We ran DFT-r2SCAN on InAu₃Pd₄ in #139 and found that its phonon-limited resistivity at 300 K along the most conductive direction (r2SCAN) is 3.82 μΩ-cm, its resistivity anisotropy ρ_max/ρ_min (r2SCAN) is 1.54, its phonon-limited resistivity at 77 K from the Ziman formula (r2SCAN) is 0.98 μΩ-cm, its phonon-limited temperature coefficient of resistivity α (r2SCAN, 300 K) is 0.348 % per K, its Drude relaxation time at 300 K is 38.3 fs and its Drude plasma frequency calculated with r2SCAN is 5.07 eV. When FeNaPO₄ in #62 is calculated with r2SCAN+U, the largest atom-resolved magnetic moment is 3.41 μB, the magnetization is 0.00 T and the lowest energy among non-FM spin configurations, referenced to FM is -3 meV per magnetic atom. When Nb₁₁Ta₇Te₂₄ in #6 is calculated with DFT-r2SCAN, the plasma frequency along the b axis is 2.92 eV, the plasma frequency for light polarized along c is 0.37 eV and the r2SCAN plasma frequency anisotropy ωp,max/ωp,mid is 7.8. When ErLiSe₂ in #166 is calculated with DFT-r2SCAN, the enthalpy of formation is -1.96 eV atom⁻¹. When TiGaAcSrO₆ in #216 is calculated with DFT-r2SCAN, the compression modulus is 189 GPa. When Pb₂Se₇O₁₆ in #1 (temperature: 300) is calculated with Boltzmann equation in r2SCAN, the ⟨Γ/ω⟩ (phonon BTE, r2SCAN, 300 K) is 11.85 %. When VNb₃B₈ in #191 is calculated with DFT-r2SCAN, the net magnetization is 0.00 μB/atom. We ran DFT-PBEsol on the (100) surface of RuBe2Si in P4/mmm and found that its γ_surf is 2.22 J/m^2. We ran r2SCAN+U with the gap of HSE06, with independent particles on W₂IrRh₃O₁₂ in #35 and found that its film extinction coefficient at 365 nm is 1.94 and its real part of the film's complex refractive index at 365 nm is 2.60. When Al₅BePdRh in #187 is calculated with DFT-r2SCAN, the modulus of rigidity (G) is 76 GPa and the Young's modulus of elasticity is 194 GPa. We ran DFT-r2SCAN on Zn2SiAs2Se in I-4m2 and found that its compression modulus is 73 GPa. When Al₂MgO₄ spinel (temperature: 300, grain: 20) is calculated with DFT-HSE06, the phonon thermal conductivity along c at 300 K from Boltzmann transport calculations with the HSE06 hybrid functional is 36.16 W/m-K. Measurements on it find a thermal conductivity of 14.6 W/(m K) (spinel, 300 K). When the (1 1 1) face of Al₄Ag₈La in #139 is calculated with DFT-r2SCAN, the γ_surf is 1.11 J/m^2. We ran r2SCAN+U on W₃AlO₈ in #2 and found that its crystal density is 9.15 g/cc and its energy above the convex hull of competing phases is 55 meV atom⁻¹. We ran r2SCAN+U on Fe₂BiSbO₆ in #146 and found that its net magnetization is 0.00 μB/atom. When Rb2CuScCl6 in Fm-3m (temperature: 300, bands: hse06, carriers: electrons, doping: 19) is calculated with r2SCAN's bands fitted to HSE06's (with spin-orbit coupling), the Eg used (HSE06+SOC) is 3.72 eV.